rhombohedral Pb7S2SeTe4 (space group #160) / r²SCAN (remark: doubtful: the result may have an error that comes from the set-up or the analysis) / mean distance between the Pb site and its first-shell neighbors: 3.151 Å